DFT results

When SrMgZnAl2 (space group Imm2) is calculated with SevenNet-l3i5 (machine-learned potential), the lowest zone-center optical phonon frequency (negative if imaginary) is 80.31 1/cm.
When HgZn2CdSSe3 (space group Cm, no. 8) (+0.75% biaxial strain parallel to (001)) is calculated with GGA-PBEsol, the lowest zone-center optical phonon frequency (negative if imaginary) is 27.56 1/cm.
When PbCdSn2Sb4 (space group I-4, no. 82) (+1.6% biaxial strain parallel to (001)) is calculated with LDA, the lowest zone-center optical phonon frequency (negative if imaginary) is 22.95 1/cm.
When TiReSn2S8 (space group C2/m, no. 12) (keeping the ZrReSn2S8 lattice) is calculated with PET-MAD-S 1.6 (machine-learned potential), the lowest zone-center optical phonon frequency (negative if imaginary) is -160.0 1/cm.
When GdSnN (space group P4/nmm, no. 129) is calculated with HSE, the lowest zone-center optical phonon frequency (negative if imaginary) is 19.10 1/cm.
When Ti2AgB2 (space group Cmmm, no. 65) is calculated with r²SCAN, the lowest zone-center optical phonon frequency (negative if imaginary) is 145.3 1/cm.
We ran LDA on Na3AuI2 (space group I4/mmm, no. 139) and found that its lowest zone-center optical phonon frequency (negative if imaginary) is 13.53 1/cm, its ε∞ (isotropic average) is 4.487, its static refractive index n(0) averaged over directions is 2.118 and its refractive index difference ne − no is -0.024.
When Sn2TiSiO6 (space group R3) (on the lattice of Sn2HfSiO6) is calculated with r2SCAN+rVV10, the lowest zone-center optical phonon frequency (negative if imaginary) is 109.6 1/cm.